First-principles data

[r2SCAN] β-Cu2P2O7 (remark: has imaginary modes): most negative vibrational frequency of the lattice = -56 1/cm, highest lattice vibrational frequency = 1223 1/cm, highest zone-centre LO frequency = 1223 1/cm
[r2SCAN] O6 Sn1 Sr2 Zr1 (Fm-3m) (remark: has imaginary modes): most negative vibrational frequency of the lattice = -162 1/cm, highest lattice vibrational frequency = 842 1/cm
[r2SCAN] Hf1 Mg3 N6 Ti2 (C2/m) (remark: has imaginary modes): most negative vibrational frequency of the lattice = -107 1/cm, highest lattice vibrational frequency = 729 1/cm
[r2SCAN+U] In1 Ni1 O3 (R3c) (remark: has imaginary modes): most negative vibrational frequency of the lattice = -243 1/cm
[r2SCAN] F3 La1 (P63cm) (remark: has imaginary modes): most negative vibrational frequency of the lattice = -23 1/cm, highest lattice vibrational frequency = 453 1/cm, highest zone-centre LO frequency = 453 1/cm
[r2SCAN] Hg2Nb2O7 (Fd-3m) (remark: has imaginary modes): most negative vibrational frequency of the lattice = -108 1/cm, highest lattice vibrational frequency = 884 1/cm
[r2SCAN+U] Sr2V(BO3)2 (R-3m) (remark: has imaginary modes): most negative vibrational frequency of the lattice = -54 1/cm, highest lattice vibrational frequency = 1368 1/cm, highest zone-centre LO frequency = 1367 1/cm
[r2SCAN+rVV10] Ba1 Bi3 (Pm-3m) (remark: has imaginary modes): most negative vibrational frequency of the lattice = -17 1/cm, highest lattice vibrational frequency = 112 1/cm
[r2SCAN] fcc Fe (remark: has imaginary modes): most negative vibrational frequency of the lattice = -64 1/cm, highest lattice vibrational frequency = 326 1/cm
[r2SCAN] Bi3TaO7 (C2221) (remark: has imaginary modes): most negative vibrational frequency of the lattice = -157 1/cm, highest lattice vibrational frequency = 861 1/cm, highest zone-centre LO frequency = 861 1/cm
[r2SCAN+rVV10] vulcanite CuTe (Pmmn) (remark: has imaginary modes): most negative vibrational frequency of the lattice = -11 1/cm, highest lattice vibrational frequency = 210 1/cm
[r2SCAN+U+rVV10] Cr3 O8 (C2/m) (remark: has imaginary modes): most negative vibrational frequency of the lattice = -24 1/cm, highest lattice vibrational frequency = 1085 1/cm, highest zone-centre LO frequency = 1082 1/cm
[r2SCAN+rVV10] S2 Ti1 (P63/mmc) (remark: has imaginary modes): most negative vibrational frequency of the lattice = -34 1/cm
[r2SCAN+rVV10] Au1 Ba1 La1 Se1 Te2 (Cmcm) (remark: has imaginary modes): most negative vibrational frequency of the lattice = -13 1/cm, highest lattice vibrational frequency = 179 1/cm, highest zone-centre LO frequency = 179 1/cm
[r2SCAN] Ruddlesden-Popper Sr2HfO4 (I4/mmm) (remark: has imaginary modes): most negative vibrational frequency of the lattice = -116 1/cm, highest lattice vibrational frequency = 867 1/cm, highest zone-centre LO frequency = 735 1/cm
[r2SCAN] Ag3 Cr2 O8 (Cmce) (remark: has imaginary modes): most negative vibrational frequency of the lattice = -46 1/cm
[r2SCAN+rVV10] Ba2 Se4 Zr1 (I4/mmm) (remark: has imaginary modes): most negative vibrational frequency of the lattice = -32 1/cm, highest lattice vibrational frequency = 307 1/cm, highest zone-centre LO frequency = 307 1/cm
[r2SCAN] Sc4TiO4Se4 (C2/m) (remark: has imaginary modes): most negative vibrational frequency of the lattice = -190 1/cm
[r2SCAN] Ba2Nb6O15(TeO3)2 (C2/m) (remark: has imaginary modes): most negative vibrational frequency of the lattice = -45 1/cm, highest lattice vibrational frequency = 963 1/cm, highest zone-centre LO frequency = 962 1/cm
[r2SCAN] Ag2 F2 O6 Se2 Zr1 (Cmce) (remark: has imaginary modes): most negative vibrational frequency of the lattice = -16 1/cm, highest lattice vibrational frequency = 843 1/cm, highest zone-centre LO frequency = 839 1/cm
[r2SCAN] BaRu3O9 (P21/m) (remark: has imaginary modes): most negative vibrational frequency of the lattice = -16 1/cm
[r2SCAN+rVV10] Br6 K1 Pb1 Sc1 (P-31c) (remark: has imaginary modes): most negative vibrational frequency of the lattice = -21 1/cm, highest lattice vibrational frequency = 268 1/cm, highest zone-centre LO frequency = 268 1/cm
[r2SCAN] I1 K3 O6 Rb2 (C2/m) (remark: has imaginary modes): most negative vibrational frequency of the lattice = -46 1/cm, highest lattice vibrational frequency = 645 1/cm, highest zone-centre LO frequency = 645 1/cm
[r2SCAN] Bi2 O5 Sn1 (Pnma) (remark: has imaginary modes): most negative vibrational frequency of the lattice = -181 1/cm, highest lattice vibrational frequency = 823 1/cm